{"formula": "amorphous oxide of In and Zn in the atomic ratio 2:1", "case": "In atom (neighbours O at 2.06, 2.12, 2.20 and 2.21 Å; H at 1.79 Å; nearest metal Zn at 3.25 Å; 1.79 Å from the defect) at an O vacancy holding one H (charge +1; as H on metal; the missing O was bonded to 4 In; nearest metals In at 2.1 Å, In at 2.2 Å, In at 2.4 Å, In at 2.8 Å and Zn at 3.7 Å)", "xc": "HSE06 on r2SCAN geometries", "remark": "such values missed their lab check, which had only other elements; a learned potential made the glass; the structure isn't a minimum in HSE06", "¹¹⁵In C_Q [MHz]": -246, "electric-field-gradient (EFG) asymmetry η": 0.13}
{"formula": "PCH3* on Al/Cu-terminated θ-CuAl2(101)", "xc": "rev-vdW-DF2", "d(P_ads–Cu_surf), shortest [Å]": 2.30, "d(P_ads–Al_surf), shortest [Å]": 2.32, "d(C–H) in the adsorbate [Å]": 1.10, "d(C–P) in the adsorbate [Å]": 1.86}
{"formula": "loss of one H atom from adsorbed CH3CH2OH to the Ru(0001) surface, leaving CH3CH2O* and H*, at a PF3 precoverage of 2.9 per nm²", "case": "A = 1.02 nm²", "xc": "r2SCAN+rVV10//rev-vdW-DF2", "remark": "not checked against measurements", "ΔrE for separately adsorbed species [eV]": -0.64}
{"formula": "cubic Sc2O3", "sg": "No. 206", "case": "Mg(Sc) defect, on Sc bonded to 6 O at 2.12 Å on average, magnetization 2 μB per cell at charge +1 and 1 μB per cell at charge 0", "xc": "HSE06", "remark": "the same atoms are lower as another defect; the carrier changes its orbital on the way; from an extrapolated curve; such barriers missed their lab check, and real ones can be far lower", "classical barrier to hole trapping by the defect in charge state 0, from configuration-coordinate curves [eV]": 0.07, "hole capture barrier from Marcus theory (initial charge state 0) [eV]": 0.09}